- tetragonal PuAsTe (P4/nmm, #129): r2SCAN-L magnetization M 1.6 μ_B/atom
- tetragonal ZrMnPd6 (P4/mmm, #123): DFT-PBEsol magnetization M 0.5 μ_B/atom
- monoclinic RhAgP2O8 (C2/m, #12): PBEsol+SOC magnetization M 0.0 μ_B/atom
- orthorhombic Ga2CrTeO8 (Cmmm, #65), keeping the In2CrTeO8 lattice: SOGGA11 magnetization M 0.2 μ_B/atom
- tetragonal Os4FeGa5 (P4/mmm, #123), -1.6% isotropic strain within the (110) plane: DFT-r2SCAN magnetization M 0.2 μ_B/atom
- tetragonal BaAg2CuF8 (I-4, #82), P = 15 GPa: DFT-r2SCAN magnetization M 0.1 μ_B/atom
- SrCr2O5 (P21/m): DFT-HSE06 magnetization M 0.0 μ_B/atom
- tetragonal Hf4CrCN4 (I4mm, #107): MS0 magnetization M 0.3 μ_B/atom
- tetragonal V5Ru4Co (P4/mmm, #123): DFT-r2SCAN magnetization M 0.5 μ_B/atom
- orthorhombic VCo5Ga6 (Immm, #71): DFT-r2SCAN magnetization M 0.4 μ_B/atom
- YFe2Sn2 (I4/mmm): WC magnetization M 1.1 μ_B/atom
- rhombohedral Mo3MnSe8 (R-3m, #166): DFT-HSE06 (remark: doubtful) magnetization M 0.1 μ_B/atom
- CrNiF6 (R-3), -3% biaxial strain in the (0001) plane, other dimensions held: LDA+U magnetization M 0.0 μ_B/atom
- trigonal Sr3CoBi2O9 (P-3m1, #164): DFT-r2SCAN magnetization M 0.1 μ_B/atom
- tetragonal Na2MnSiSe4 (P-4, #81), +1% isotropic strain within the (100) plane: optB88-vdW magnetization M 0.0 μ_B/atom
- Sr2CoWO6 (Fm-3m): HSEsol magnetization M 0.3 μ_B/atom
- VFeNi2 (P4/mmm): DFT-PBEsol (remark: doubtful) magnetization M 0.2 μ_B/atom
- tetragonal MgNi2O4 (I41/a, #88), alternating spin-up and spin-down (001) planes: DFT (LDA) magnetization M 0.0 μ_B/atom
- tetragonal CoOF (P41212, #92), keeping the TiOF lattice: DFT-PBEsol magnetization M 0.7 μ_B/atom
- trigonal Fe2Co9Pd (P3m1, #156), -1% uniaxial strain parallel to [0001]: DFT-PBEsol magnetization M 1.6 μ_B/atom
- ReRh5Ni2 (I4/mmm), at 16 GPa: DFT-PBEsol magnetization M 0.0 μ_B/atom
- MnFe2Co4Pt2 (P3m1), +1% biaxial strain in the (0001) plane: DFT-HSE06 (remark: doubtful: the cells may be in different spin or electronic states, so their differences needn't come from the stated change) magnetization M 2.1 μ_B/atom
- rhombohedral FrCrTe2 (R-3m, #166): DFT-r2SCAN magnetization M 0.8 μ_B/atom
- cubic YFe4Cu3O12 (Im-3, #204), ↑↑↓↓ spin order: DFT (LDA) magnetization M 0.0 μ_B/atom